When ErBiSe₃ [P2₁/m] is calculated with r²SCAN+rVV10, the shortest Er–Se bond length is 2.77 Å and the shortest Bi–Se bond length is 2.81 Å.

We ran r2SCAN meta-GGA on K2NiF4-type dicalcium silicate and found that its shortest Si–O bond length is 1.78 Å and its shortest Ca–O bond length is 2.31 Å.

We ran r²SCAN+rVV10 on K₃As₂Br₉ [P6₃/m] and found that its shortest As–Br bond length is 2.49 Å and its shortest K–Br bond length is 3.29 Å.

We ran r2SCAN meta-GGA on CoNi₃Si₈ [Pm3̄m] and found that its shortest Co–Si bond length is 2.30 Å and its shortest Ni–Si bond length is 2.32 Å.

We ran r²SCAN+rVV10 on Gd₃Au₃Sb₄ [I4̄3d] and found that its shortest Au–Sb bond length is 2.79 Å and its shortest Gd–Au bond length is 3.03 Å.

When Na2CrH2F8 [C2/m] is calculated with r²SCAN+U, the shortest H–F bond length is 0.97 Å, the shortest Cr–F bond length is 1.81 Å and the shortest Na–F bond length is 2.34 Å.

We ran r²SCAN+U on CrVW₂O₈ [Cmmm] and found that its shortest W–O bond length is 1.91 Å, its shortest Cr–O bond length is 1.98 Å and its shortest V–O bond length is 1.98 Å.

We ran r²SCAN+rVV10 on GeP2Se6 [R3] and found that its shortest P–Se bond length is 2.20 Å and its shortest Ge–Se bond length is 2.58 Å.

When Cu₂CdGeTe₂S₂ [Fmm2] is calculated with r2SCAN meta-GGA, the shortest Ge–S bond length is 2.30 Å, the shortest Cu–S bond length is 2.32 Å, the shortest Cu–Te bond length is 2.57 Å and the shortest Cd–S bond length is 2.62 Å.

We ran r²SCAN+rVV10 on TbAg(C₂O₄)(SO₄)·H₂O [C2/m] and found that its shortest H–O bond length is 0.97 Å, its shortest C–O bond length is 1.25 Å, its shortest S–O bond length is 1.46 Å, its shortest Ag–O bond length is 2.25 Å and its shortest Tb–O bond length is 2.28 Å.

When SnGe₃Te₄ [Pmn2₁] is calculated with r²SCAN+rVV10, the shortest Ge–Te bond length is 2.78 Å and the shortest Sn–Te bond length is 2.97 Å.

When CaSn₂S₃ [P3̄m1] is calculated with r2SCAN meta-GGA, the shortest Ca–S bond length is 2.86 Å and the shortest Sn–S bond length is 2.91 Å.

When lutetium arsenate [I4₁/amd] is calculated with r2SCAN meta-GGA, the shortest As–O bond length is 1.69 Å and the shortest Lu–O bond length is 2.25 Å.

When Gd₃InO₆ [Cmc2₁] is calculated with r2SCAN meta-GGA, the shortest In–O bond length is 2.02 Å and the shortest Gd–O bond length is 2.26 Å.

We ran r2SCAN meta-GGA on LaBiO3 [C2/c] and found that its shortest Bi–O bond length is 2.10 Å and its shortest La–O bond length is 2.38 Å.

We ran r²SCAN+rVV10 on Al₅Sb₃Te₃ [Pmm2] and found that its shortest Al–Te bond length is 2.56 Å and its shortest Al–Sb bond length is 2.65 Å.

We ran r²SCAN+rVV10 on K₂NaAlP₂ [Ibam] and found that its shortest Al–P bond length is 2.43 Å, its shortest Na–P bond length is 2.85 Å and its shortest K–P bond length is 3.27 Å.

We ran r²SCAN+rVV10 on lithium tartrate [Cc] and found that its shortest H–O bond length is 1.00 Å, its shortest H–C bond length is 1.10 Å, its shortest C–O bond length is 1.26 Å and its shortest Li–O bond length is 1.90 Å.

We ran r2SCAN meta-GGA on SrZn₃(CO₃)₄ [R32] and found that its shortest C–O bond length is 1.28 Å, its shortest Zn–O bond length is 2.03 Å and its shortest Sr–O bond length is 2.47 Å.

We ran r2SCAN meta-GGA on Pb3Mg3(TeO6)(PO4)2 [P321] and found that its shortest P–O bond length is 1.53 Å, its shortest Te–O bond length is 1.92 Å, its shortest Mg–O bond length is 1.94 Å and its shortest Pb–O bond length is 2.35 Å.

When NaPt3O4 [Pm-3n] is calculated with r2SCAN meta-GGA, the shortest Pt–O bond length is 2.02 Å and the shortest Na–O bond length is 2.47 Å.

We ran r2SCAN meta-GGA on α-BaZr(PO₄)₂ [C2/m] and found that its shortest P–O bond length is 1.51 Å, its shortest Zr–O bond length is 2.03 Å and its shortest Ba–O bond length is 2.82 Å.

When Sr₄Bi₆O₁₉ [I23] is calculated with r2SCAN meta-GGA, the shortest Bi–O bond length is 2.08 Å and the shortest Sr–O bond length is 2.41 Å.

When TlAgHfCl₆ [P3̄1c] is calculated with r²SCAN+rVV10, the shortest Hf–Cl bond length is 2.46 Å, the shortest Ag–Cl bond length is 2.74 Å and the shortest Tl–Cl bond length is 3.14 Å.

We ran r2SCAN meta-GGA on calcite-type magnesium carbonate and found that its shortest C–O bond length is 1.28 Å and its shortest Mg–O bond length is 2.10 Å.

When L12 Mn3Ge [Pm-3m] is calculated with r2SCAN meta-GGA, the shortest Mn–Ge bond length is 2.69 Å and the distance between nearest manganese atoms is 2.69 Å.

We ran r²SCAN+U on FePO₄·H₂O [C2/c] and found that its shortest H–O bond length is 1.01 Å, its shortest P–O bond length is 1.53 Å and its shortest Fe–O bond length is 1.93 Å.

We ran r²SCAN+U on MgV₃O₈ [Cm] and found that its shortest V–O bond length is 1.61 Å and its shortest Mg–O bond length is 1.96 Å.

When sodium aluminum tungstate [C2/c] is calculated with r2SCAN meta-GGA, the shortest W–O bond length is 1.74 Å, the shortest Al–O bond length is 1.87 Å and the shortest Na–O bond length is 2.37 Å.

When magnesium hafnate [R3c] is calculated with r2SCAN meta-GGA, the shortest Hf–O bond length is 2.03 Å and the shortest Mg–O bond length is 2.05 Å.

When LiMgAlF₆ [P321] is calculated with r2SCAN meta-GGA, the shortest Al–F bond length is 1.81 Å, the shortest Li–F bond length is 1.93 Å and the shortest Mg–F bond length is 1.97 Å.

When Cu2HgSiTe2Se2 [Fmm2] is calculated with r²SCAN+rVV10, the shortest Si–Se bond length is 2.31 Å, the shortest Cu–Se bond length is 2.42 Å, the shortest Si–Te bond length is 2.52 Å and the shortest Hg–Te bond length is 2.76 Å.